The (100) surface of YCuOSe in P4/nmm (7.7 Å film) was studied in mBEEF (remark: doubtful: it includes the strain energy of another functional's geometry), where its surface energy equals 0.76 J/m2. the tetragonal Ga1 Mn1 Pd2 (100) surface in I4/mmm (slab thickness = 5.9 Å) was studied in DFT (r2SCAN), where its surface energy equals 1.47 J/m2. Within SevenNet-l3i5 (machine-learned potential), the orthorhombic Au1 Ni1 Sn2 (010) surface in Pmmn (slab thickness = 9.0 Å) is found to have a surface energy of 0.58 J/m2. the rhombohedral In1 Mg5 (10-10) surface in R32 (slab thickness = 6.3 Å) was studied in PET-OMat-S (machine-learned potential), where its surface energy equals 0.64 J/m2. Within DFT (r2SCAN), the tetragonal In1 Sb1 Sn2 (110) surface in I-42d (slab thickness = 7.0 Å) is found to have a surface energy of 0.51 J/m2. the tetragonal Ga2 In3 P5 (100) surface in I-4m2 (slab thickness = 6.0 Å) was studied in DFT-PBEsol, where its surface energy equals 0.78 J/m2. Within DFT (r2SCAN), the (100) surface of La2Rh2In3 in C2/m (4.7 Å film) is found to have a surface energy of 0.79 J/m2. The (100) surface of BaPd2SnSb in P4/nmm (9.3 Å film) was studied in DFT (r2SCAN), where its surface energy equals 0.76 J/m2. the cubic Ni1 Pd1 Sn1 Ti1 (110) surface in F-43m (slab thickness = 6.6 Å) was studied in WC (remark: doubtful: it includes the strain energy of another functional's geometry), where its surface energy equals 1.60 J/m2. Within HISS, the tetragonal Fe1 Pt2 (001) surface in I4_1/amd (slab thickness = 23.0 Å) (remark: doubtful: it includes the strain energy of another functional's geometry) is found to have a surface energy of 2.06 J/m2. the monoclinic Nb6 Ta2 Ti1 (001) surface in C2/m (slab thickness = 20.1 Å) was studied in DFT (r2SCAN), where its surface energy equals 2.68 J/m2. the cubic Cl6 Re1 Tl2 (111) surface in Fm-3m (slab thickness = 5.6 Å) was studied in DFT (r2SCAN) (remark: not the ground state), where its surface energy equals 0.07 J/m2. Within DFT (r2SCAN), the trigonal Cd2 S1 Se2 Zn1 (11-20) surface in P3m1 (slab thickness = 4.1 Å) is found to have a surface energy of 0.32 J/m2. Within DFT-PBEsol, the (11-20) surface of MgCdZnSe3 in P3m1 (4.2 Å film) is found to have a surface energy of 0.33 J/m2. the trigonal Co1 Ge1 Pt1 (11-20) surface in P3m1 (slab thickness = 6.1 Å) was studied in hybrid DFT (HSE06) (remark: doubtful: it includes the strain energy of another functional's geometry), where its surface energy equals 0.80 J/m2. The (110) surface of TiTa4W5 in P4/mmm (6.8 Å film) was studied in PET-OMAD-S (machine-learned potential), where its surface energy equals 2.96 J/m2.